Relaxed structures from a DFT study of interstitial Ti at the perfect screw dislocation in Ge (Fd-3m)

They can include metastable forms and reference structures, such as a clean host or a free molecule. Learned potentials proposed many of the starting structures, and made any amorphous part.

The defect in the dipole's cell (Ge576Ti, charge -2, net moment 1.9 μB), relaxed in r2SCAN:
577
Lattice="21.2816 -19.7002 2.0054 20.7081 19.7002 -2.014 0 0 16.0607" pbc="T T T"
Ge 30.167 10.263 -0.997
Ge 27.836 9.483 -0.762
Ge 13.863 6.899 -0.663
Ge 13.869 9.357 -0.733
Ge 25.52 6.198 -0.551
Ge 16.189 10.195 -0.593
Ge 23.174 10.286 -0.563
Ge 16.189 12.653 -0.572
Ge 25.487 13.595 -0.606
Ge 18.554 6.13 -0.487
Ge 20.867 6.979 -0.472
Ge 20.858 9.438 -0.523
Ge 23.168 12.747 -0.519
Ge 18.502 13.5 -0.485
Ge 18.477 15.959 -0.358
Ge 23.24 2.892 -0.301
Ge 18.589 3.673 -0.333
Ge 20.782 16.819 -0.327
Ge 20.717 19.274 -0.075
Ge 16.455 0.373 -0.025
Ge 40.801 0.393 -0.014
Ge 14.197 -0.483 0.064
Ge 28.122 -0.287 0.099
Ge 5.84 0.478 0.082
Ge 30.421 0.681 0.261
Ge 36.04 3.552 0.342
Ge 25.807 -3.627 0.418
Ge 14.123 -2.944 0.382
Ge 5.708 2.924 0.362
Ge 33.811 2.499 0.484
Ge 28.135 -2.759 0.571
Ge 8.04 3.669 0.613
Ge 11.826 -6.295 0.749
Ge 11.842 -3.875 0.666
Ge 8.043 6.149 0.724
Ge 30.456 -6.966 0.864
Ge 31.325 6.982 0.879
Ge 10.357 9.418 1
Ge 31.345 9.441 0.96
Ge 9.469 -6.979 1.084
Ge 10.359 6.952 1.08
Ge 32.764 -6.147 1.207
Ge 28.984 6.249 1.231
Ge 12.692 10.195 1.223
Ge 32.752 -3.657 1.296
Ge 28.999 3.818 1.306
Ge 26.673 10.296 1.293
Ge 26.675 12.763 1.348
Ge 7.067 -2.769 1.436
Ge 12.754 2.79 1.401
Ge 15.052 6.097 1.393
Ge 17.364 9.393 1.433
Ge 24.349 9.471 1.428
Ge 15.013 13.472 1.42
Ge 35.111 -2.994 1.514
Ge 22.042 6.164 1.544
Ge 17.371 6.934 1.491
Ge 24.355 7.011 1.467
Ge 19.68 10.238 1.482
Ge 19.672 12.696 1.517
Ge 21.984 13.545 1.512
Ge 4.753 -3.638 1.56
Ge 26.708 2.929 1.615
Ge 15.071 3.636 1.558
Ge 21.954 16.002 1.649
Ge 10.763 -0.569 1.676
Ge 34.941 -0.565 1.737
Ge 19.766 2.85 1.709
Ge 22.069 3.704 1.689
Ge 26.698 0.467 1.93
Ge 17.552 -0.459 2.043
Ge 24.428 -0.395 2.002
Ge 2.29 0.438 1.975
Ge 12.98 0.366 1.98
Ge 19.854 0.397 1.99
Ge 37.251 0.354 1.951
Ge 6.977 -0.337 2.112
Ge 20.028 -16.851 2.258
Ge 22.334 -15.99 2.283
Ge 22.252 -3.7 2.306
Ge 17.603 -2.916 2.28
Ti 32.153 1.414 2.336
Ge 37.222 2.808 2.319
Ge 22.314 -13.531 2.426
Ge 19.957 -7.009 2.439
Ge 22.273 -6.16 2.45
Ge 15.295 -3.762 2.389
Ge 24.562 -2.845 2.351
Ge 4.537 3.741 2.375
Ge 17.629 -12.795 2.475
Ge 24.629 -12.685 2.504
Ge 17.638 -10.326 2.527
Ge 24.633 -10.224 2.54
Ge 19.957 -9.473 2.481
Ge 15.303 -6.218 2.527
Ge 15.305 -13.663 2.556
Ge 26.962 -6.914 2.62
Ge 10.631 -2.894 2.613
Ge 12.977 -9.499 2.735
Ge 26.95 -9.376 2.68
Ge 12.988 -7.049 2.744
Ge 29.32 -3.632 2.698
Ge 9.2 3.009 2.745
Ge 29.299 -6.11 2.815
Ge 32.322 3.859 2.83
Ge 32.479 6.264 2.883
Ge 9.107 0.599 3.041
Ge 30.166 10.277 3.03
Ge 33.975 -7.048 3.209
Ge 8.299 -6.123 3.163
Ge 11.547 6.108 3.157
Ge 8.318 -3.65 3.283
Ge 29.951 0.569 3.276
Ge 11.55 3.639 3.312
Ge 27.834 7.025 3.296
Ge 13.866 9.388 3.281
Ge 27.837 9.485 3.281
Ge 31.618 -2.841 3.364
Ge 30.04 3.08 3.396
Ge 13.872 6.924 3.355
Ge 16.191 10.206 3.421
Ge 23.172 10.276 3.449
Ge 16.184 12.665 3.44
Ge 25.485 13.581 3.394
Ge 36.282 -3.771 3.538
Ge 18.548 6.118 3.523
Ge 25.515 6.202 3.478
Ge 20.862 6.97 3.538
Ge 20.856 9.429 3.488
Ge 23.168 12.736 3.491
Ge 18.499 13.51 3.529
Ge 3.548 -2.837 3.626
Ge 16.267 2.811 3.626
Ge 25.531 3.744 3.615
Ge 38.587 -2.921 3.668
Ge 23.232 2.89 3.724
Ge 18.579 3.66 3.676
Ge 18.476 15.97 3.657
Ge 20.781 16.822 3.69
Ge 38.522 -0.461 3.89
Ge 33.933 0.346 3.938
Ge 3.384 -0.392 3.97
Ge 21.022 -0.426 4.026
Ge 27.844 -0.382 3.991
Ge 16.316 0.364 3.996
Ge 23.309 0.434 3.996
Ge 40.826 0.395 3.963
Ge 20.698 19.277 3.959
Ge 13.998 -0.499 4.113
Ge 5.641 0.463 4.061
Ge 23.515 -16.809 4.261
Ge 18.836 -16.048 4.303
Ge 18.772 -3.737 4.305
Ge 21.079 -2.882 4.282
Ge 21.135 -12.732 4.444
Ge 18.791 -6.196 4.44
Ge 25.739 -3.655 4.433
Ge 14.122 -2.945 4.395
Ge 5.708 2.924 4.377
Ge 35.996 3.628 4.384
Ge 18.818 -13.586 4.456
Ge 25.803 -13.502 4.514
Ge 21.133 -10.271 4.489
Ge 23.452 -9.426 4.533
Ge 16.475 -7.038 4.521
Ge 23.449 -6.965 4.485
Ge 31.69 -0.578 4.519
Ge 14.152 -12.798 4.626
Ge 16.472 -9.499 4.551
Ge 25.767 -6.12 4.583
Ge 11.787 -3.688 4.644
Ge 28.057 -2.813 4.572
Ge 33.649 2.818 4.624
Ge 28.125 -12.687 4.687
Ge 14.153 -10.338 4.692
Ge 28.128 -10.229 4.702
Ge 7.986 3.858 4.667
Ge 11.781 -6.166 4.751
Ge 8 6.277 4.754
Ge 30.468 -6.984 4.884
Ge 30.458 -9.445 4.957
Ge 31.306 7.016 4.964
Ge 10.364 9.424 5.016
Ge 31.331 9.466 5.001
Ge 9.463 -6.96 5.114
Ge 10.356 6.965 5.087
Ge 32.824 -6.292 5.209
Ge 32.834 -3.868 5.28
Ge 28.993 6.184 5.286
Ge 12.698 10.196 5.264
Ge 26.653 10.322 5.308
Ge 7.079 -2.812 5.416
Ge 12.767 2.751 5.448
Ge 15.051 6.081 5.405
Ge 17.369 9.382 5.439
Ge 24.34 9.474 5.447
Ge 26.656 12.777 5.369
Ge 15.019 13.485 5.437
Ge 35.114 -2.938 5.542
Ge 28.922 3.712 5.473
Ge 17.372 6.922 5.504
Ge 24.341 7.015 5.488
Ge 19.684 10.236 5.493
Ge 19.679 12.697 5.524
Ge 21.994 13.547 5.521
Ge 4.761 -3.659 5.56
Ge 15.081 3.614 5.578
Ge 22.031 6.167 5.561
Ge 9.079 0.552 5.683
Ge 19.754 2.851 5.723
Ge 26.629 2.918 5.671
Ge 22.056 3.708 5.707
Ge 21.969 16.008 5.657
Ge 35.182 -0.465 5.869
Ge 17.546 -0.462 6.008
Ge 6.863 -0.384 5.974
Ge 24.467 -0.397 6.048
Ge 2.289 0.435 6.037
Ge 19.832 0.396 5.979
Ge 37.446 0.384 5.962
Ge 26.759 0.471 5.996
Ge 12.87 0.324 6.145
Ge 20.034 -16.852 6.264
Ge 22.34 -16 6.291
Ge 22.244 -3.698 6.33
Ge 17.594 -2.917 6.287
Ge 37.242 2.826 6.317
Ge 22.318 -13.54 6.437
Ge 15.29 -3.767 6.408
Ge 24.552 -2.846 6.385
Ge 4.534 3.739 6.386
Ge 17.639 -12.77 6.488
Ge 24.634 -12.695 6.519
Ge 17.64 -10.308 6.544
Ge 19.959 -9.464 6.498
Ge 19.956 -7.004 6.459
Ge 15.302 -6.224 6.535
Ge 22.272 -6.158 6.469
Ge 15.316 -13.611 6.597
Ge 24.628 -10.237 6.554
Ge 26.951 -6.956 6.628
Ge 9.201 2.879 6.611
Ge 12.969 -9.497 6.726
Ge 26.955 -9.422 6.688
Ge 12.978 -7.036 6.709
Ge 29.28 -3.673 6.697
Ge 32.457 3.662 6.737
Ge 29.279 -6.142 6.824
Ge 10.633 -3.019 6.776
Ge 32.504 6.132 6.871
Ge 10.735 -0.61 7.063
Ge 31.799 -0.635 7.081
Ge 30.155 10.286 7.061
Ge 8.276 -6.117 7.191
Ge 31.641 -3.056 7.235
Ge 11.527 6.101 7.164
Ge 33.985 -7.05 7.271
Ge 8.28 -3.65 7.333
Ge 11.51 3.63 7.294
Ge 27.808 7.059 7.288
Ge 13.874 9.349 7.292
Ge 27.822 9.506 7.281
Ge 30.166 2.884 7.417
Ge 13.866 6.893 7.364
Ge 16.194 10.187 7.425
Ge 16.199 12.643 7.437
Ge 25.485 13.601 7.422
Ge 18.554 6.128 7.542
Ge 25.503 6.204 7.494
Ge 20.857 9.439 7.507
Ge 23.172 10.288 7.469
Ge 23.167 12.749 7.512
Ge 18.508 13.501 7.538
Ge 36.287 -3.752 7.553
Ge 3.572 -2.838 7.628
Ge 20.866 6.978 7.56
Ge 38.593 -2.914 7.69
Ge 16.284 2.82 7.655
Ge 18.589 3.671 7.7
Ge 25.492 3.747 7.666
Ge 18.491 15.96 7.665
Ge 20.794 16.819 7.696
Ge 23.2 2.89 7.75
Ge 33.916 0.35 7.869
Ge 20.735 19.275 7.942
Ge 38.544 -0.458 7.959
Ge 3.528 -0.39 7.988
Ge 20.97 -0.428 8.036
Ge 16.461 0.374 8.009
Ge 23.259 0.433 8
Ge 40.823 0.403 8.001
Ge 14.201 -0.481 8.097
Ge 27.854 -0.394 8.074
Ge 5.843 0.476 8.107
Ge 23.509 -16.807 8.283
Ge 18.849 -16.026 8.302
Ge 18.759 -3.732 8.32
Ge 21.064 -2.882 8.3
Ge 30.072 0.555 8.341
Ge 25.75 -3.668 8.448
Ge 14.126 -2.943 8.413
Ge 5.71 2.922 8.389
Ge 36.063 3.621 8.408
Ge 18.83 -13.569 8.465
Ge 25.805 -13.504 8.538
Ge 21.145 -12.725 8.453
Ge 21.138 -10.267 8.502
Ge 23.455 -9.424 8.546
Ge 16.466 -7.037 8.54
Ge 23.451 -6.965 8.5
Ge 18.78 -6.192 8.456
Ge 14.134 -12.778 8.65
Ge 16.468 -9.496 8.57
Ge 25.772 -6.13 8.593
Ge 28.069 -2.825 8.601
Ge 33.743 2.774 8.555
Ge 8.041 3.667 8.642
Ge 14.14 -10.309 8.71
Ge 28.125 -10.217 8.748
Ge 11.844 -3.872 8.698
Ge 28.119 -12.67 8.754
Ge 11.826 -6.291 8.783
Ge 8.043 6.145 8.754
Ge 30.467 -6.983 8.897
Ge 31.338 6.987 8.946
Ge 30.463 -9.447 8.975
Ge 10.358 9.41 9.032
Ge 31.35 9.446 9.004
Ge 9.466 -6.962 9.129
Ge 10.359 6.946 9.111
Ge 32.797 -6.213 9.236
Ge 32.808 -3.751 9.328
Ge 28.985 6.287 9.266
Ge 12.699 10.17 9.257
Ge 26.662 10.319 9.329
Ge 12.753 2.791 9.433
Ge 28.978 3.864 9.363
Ge 15.05 6.099 9.426
Ge 26.668 12.78 9.382
Ge 15.032 13.437 9.431
Ge 7.067 -2.769 9.467
Ge 17.37 6.933 9.519
Ge 24.346 7.019 9.51
Ge 17.364 9.39 9.458
Ge 24.343 9.479 9.464
Ge 19.678 10.24 9.512
Ge 19.671 12.698 9.546
Ge 21.983 13.548 9.542
Ge 4.752 -3.634 9.589
Ge 35.127 -2.949 9.571
Ge 15.07 3.637 9.591
Ge 22.035 6.168 9.582
Ge 10.763 -0.567 9.707
Ge 26.701 2.924 9.652
Ge 22.054 3.708 9.741
Ge 21.953 16.005 9.681
Ge 19.755 2.852 9.752
Ge 35.062 -0.492 9.859
Ge 2.303 0.439 9.997
Ge 12.981 0.368 10.011
Ge 19.85 0.399 10.043
Ge 37.359 0.367 9.987
Ge 26.651 0.46 9.994
Ge 17.549 -0.457 10.085
Ge 24.391 -0.397 10.053
Ge 6.974 -0.337 10.142
Ge 20.029 -16.842 10.277
Ge 22.336 -15.987 10.306
Ge 22.244 -3.701 10.342
Ge 17.602 -2.915 10.316
Ge 15.295 -3.76 10.423
Ge 24.55 -2.846 10.391
Ge 37.261 2.817 10.357
Ge 4.539 3.742 10.401
Ge 22.315 -13.529 10.454
Ge 17.651 -12.77 10.502
Ge 24.63 -12.687 10.533
Ge 19.963 -9.464 10.511
Ge 19.957 -7.004 10.471
Ge 22.272 -6.159 10.482
Ge 15.33 -13.611 10.598
Ge 17.646 -10.309 10.558
Ge 24.631 -10.228 10.569
Ge 26.957 -6.927 10.648
Ge 15.304 -6.217 10.56
Ge 10.63 -2.891 10.645
Ge 26.948 -9.385 10.709
Ge 29.315 -3.662 10.72
Ge 32.555 3.642 10.708
Ge 12.981 -9.496 10.772
Ge 12.989 -7.046 10.777
Ge 29.295 -6.132 10.839
Ge 9.197 3.009 10.776
Ge 30.113 0.602 10.95
Ge 32.541 6.111 10.862
Ge 9.104 0.599 11.072
Ge 30.174 10.272 11.07
Ge 33.992 -7.083 11.247
Ge 8.295 -6.113 11.205
Ge 11.545 6.107 11.19
Ge 8.317 -3.642 11.321
Ge 31.646 -2.94 11.318
Ge 30.206 3.013 11.267
Ge 11.547 3.639 11.344
Ge 27.832 7.054 11.323
Ge 13.864 9.387 11.324
Ge 27.835 9.505 11.306
Ge 13.87 6.923 11.392
Ge 16.193 10.195 11.45
Ge 25.479 13.588 11.431
Ge 36.318 -3.819 11.543
Ge 25.523 6.203 11.509
Ge 20.851 9.434 11.521
Ge 23.166 10.283 11.483
Ge 16.189 12.648 11.467
Ge 23.163 12.742 11.525
Ge 18.543 6.124 11.557
Ge 20.856 6.975 11.574
Ge 18.498 13.506 11.562
Ge 38.607 -2.928 11.693
Ge 3.547 -2.835 11.657
Ge 16.261 2.813 11.661
Ge 18.57 3.665 11.715
Ge 25.548 3.743 11.659
Ge 18.476 15.966 11.694
Ge 20.779 16.822 11.724
Ge 23.246 2.892 11.761
Ge 38.59 -0.468 11.928
Ge 28.001 -0.326 11.941
Ge 3.381 -0.391 12.003
Ge 16.311 0.366 12.033
Ge 34.011 0.355 11.956
Ge 40.875 0.395 11.992
Ge 20.701 19.275 12.006
Ge 13.994 -0.499 12.147
Ge 21.04 -0.42 12.078
Ge 23.333 0.439 12.064
Ge 5.638 0.464 12.093
Ge 31.807 -0.623 12.187
Ge 23.519 -16.808 12.285
Ge 18.863 -16.032 12.328
Ge 18.778 -3.732 12.34
Ge 21.086 -2.877 12.322
Ge 14.121 -2.944 12.428
Ge 5.704 2.926 12.407
Ge 36.071 3.629 12.433
Ge 18.832 -13.572 12.486
Ge 25.803 -13.503 12.544
Ge 21.147 -12.722 12.474
Ge 21.141 -10.261 12.52
Ge 23.46 -6.954 12.514
Ge 18.796 -6.191 12.473
Ge 25.765 -3.637 12.458
Ge 16.48 -9.493 12.584
Ge 23.46 -9.417 12.563
Ge 16.48 -7.033 12.554
Ge 25.78 -6.106 12.61
Ge 28.083 -2.771 12.579
Ge 33.759 2.78 12.61
Ge 14.162 -12.79 12.66
Ge 28.125 -12.689 12.717
Ge 14.164 -10.334 12.726
Ge 28.126 -10.232 12.733
Ge 11.786 -3.686 12.675
Ge 7.983 3.858 12.698
Ge 11.782 -6.164 12.784
Ge 7.997 6.278 12.785
Ge 30.465 -6.992 12.915
Ge 30.455 -9.45 12.987
Ge 31.368 6.943 12.954
Ge 10.359 9.426 13.049
Ge 31.361 9.413 13.011
Ge 9.466 -6.962 13.149
Ge 10.353 6.966 13.12
Ge 32.823 -6.313 13.232
Ge 32.835 -3.898 13.293
Ge 29.032 6.196 13.268
Ge 12.688 10.207 13.304
Ge 26.655 10.321 13.341
Ge 7.074 -2.805 13.45
Ge 29.054 3.741 13.371
Ge 15.048 6.082 13.441
Ge 26.656 12.776 13.4
Ge 35.146 -3.037 13.532
Ge 12.763 2.751 13.48
Ge 17.368 6.929 13.54
Ge 24.345 7.016 13.515
Ge 17.364 9.389 13.478
Ge 24.341 9.475 13.475
Ge 19.68 10.238 13.528
Ge 15.021 13.451 13.467
Ge 4.756 -3.654 13.595
Ge 15.076 3.616 13.613
Ge 22.033 6.168 13.59
Ge 19.675 12.698 13.56
Ge 21.99 13.55 13.557
Ge 9.075 0.553 13.716
Ge 26.745 2.928 13.663
Ge 22.062 3.71 13.737
Ge 21.963 16.01 13.694
Ge 35.277 -0.61 13.782
Ge 19.758 2.854 13.754
Ge 17.548 -0.461 14.041
Ge 6.857 -0.38 14.008
Ge 19.834 0.399 14.016
Ge 37.477 0.351 13.978
Ge 26.95 0.489 14.025
Ge 24.6 -0.371 14.078
Ge 2.29 0.435 14.078
Ge 12.864 0.324 14.177
Ge 20.055 -16.852 14.29
Ge 22.354 -15.996 14.318
Ge 17.596 -2.915 14.32
Ge 15.291 -3.766 14.44
Ge 22.276 -3.681 14.36
Ge 24.593 -2.823 14.418
Ge 37.289 2.798 14.355
Ge 4.533 3.741 14.419
Ge 22.323 -13.536 14.47
Ge 17.655 -12.762 14.521
Ge 19.971 -9.454 14.53
Ge 19.971 -6.993 14.49
Ge 22.289 -6.143 14.5
Ge 15.339 -13.607 14.625
Ge 24.637 -12.69 14.551
Ge 17.653 -10.3 14.576
Ge 24.632 -10.232 14.585
Ge 15.305 -6.223 14.567
Ge 9.198 2.88 14.643
Ge 26.957 -9.416 14.718
Ge 12.981 -7.036 14.738
Ge 26.957 -6.949 14.656
Ge 29.288 -3.655 14.707
Ge 31.752 -0.597 14.742
Ge 12.979 -9.495 14.754
Ge 29.276 -6.125 14.846
Ge 10.631 -3.018 14.807
Ge 32.57 3.602 14.784
Ge 32.55 6.079 14.895
Ge 10.73 -0.61 15.095
Ge 8.275 -6.116 15.22
Ge 31.634 -2.983 15.194
Ge 11.525 6.103 15.196
Ge 33.969 -7.034 15.316
Ge 30.224 2.925 15.349
Ge 11.507 3.632 15.326
Ge 27.833 7.032 15.297
Ge 8.278 -3.649 15.363
Ge 36.287 -3.803 15.573
Ge 33.944 0.212 15.637
Ge 38.579 -2.926 15.725
Ge 3.567 -2.838 15.665
Ge 16.284 2.819 15.684
Ge 25.545 3.742 15.657
Ge 38.515 -0.472 16.008
Ge 3.524 -0.39 16.029
Ge 23.311 0.434 16.005
Ge 21.006 -0.423 16.052
Ge 23.508 -16.807 16.318
Ge 18.877 -16.037 16.332
Ge 18.77 -3.728 16.348
Ge 21.078 -2.877 16.325
Ge 18.833 -13.577 16.5
Ge 21.147 -12.723 16.487
Ge 21.146 -10.262 16.534
Ge 23.47 -6.948 16.531
Ge 18.788 -6.187 16.486
Ge 25.805 -13.502 16.57
Ge 16.476 -9.492 16.6
Ge 23.464 -9.412 16.577
Ge 16.473 -7.034 16.57
Ge 25.794 -6.1 16.623
Ge 14.149 -12.77 16.673
Ge 14.151 -10.305 16.739
Ge 28.119 -12.665 16.786
Ge 28.124 -10.211 16.779
Ge 30.459 -9.434 17.006
